Calculated properties

Q: What does r2SCAN give for nickel subsulphide [R-3c]?
A: The density is 6.16 g/cm3 and the DOS at the Fermi level is 0.519 per eV per atom.
In experiments on Ni3S2 (hexagonal, R32), the density is 5.87 g/cm³ (298 K).

Q: What does HSE06 give for LiYSe2 [R-3m]?
A: The computed smallest valence-to-conduction band separation at the same k-point is 3.65 eV.

Q: What does r2SCAN give for wurtzite gallium(III) phosphide?
A: The magnetic moment per atom is 0.0 Bohr magnetons per atom.

Task: estimate the DD-r2SCANH with spin-orbit coupling result for barium monoaluminate [P212121].
Answer: excess of the smallest direct bandgap over the fundamental bandgap at the DD-r2SCANH level 0.13 eV

Q: What does r2SCAN give for CuBrCl [Cm]?
A: The magnetic moment per atom is 0.0 Bohr magnetons per atom.

Q: What does r2SCAN give for WRu3Ga2 [P-3m1]?
A: The E_f is -0.3 eV per atom.

Q: What does PBE give for tantalum aluminum boride (Ta2AlB6) [P6/mmm]?
A: The E_f is -0.5 eV per atom.

Task: estimate the HSE06 result for Li2CdGeS4 [Pmn21].
Answer: E_f -1.0 eV per atom

Task: estimate the r2SCAN+rVV10 result for AgIn5Po8 [P-4].
Answer: magnetic moment per atom 0.0 Bohr magnetons per atom

Q: What does an optimally tuned hybrid (PBE-based) give for Ba2TiPoO6 [R-3]?
A: The tuned short-range exact-exchange admixture is 20.5 % and the Wannier function spread (tuning orbital) is 1.38 Å².

Q: What does DD-RSH-CAM with spin-orbit coupling give for Tl3AsS3 [R3m]?
A: The computed band gap is 1.5 eV.

Task: estimate the r2SCAN result for TlLaOSe [P4/nmm].
Answer: volume 25 Å³/atom